Task: estimate the HSE06 hybrid DFT result for a substitutional Mg atom in diamond cubic Si (charge +1, spin 3/2, about Td symmetry, nucleus: Si with 4 Si at 2.35 to 2.36 Å, 7.73 Å from the atom with the most spin, mean of 12 alike) (remark: the isotropic part lacks core polarization).
Answer: A_iso(²⁹Si) -1.69 MHz and axial component b of the ²⁹Si hyperfine tensor (A∥ = a + 2b) -0.78 MHz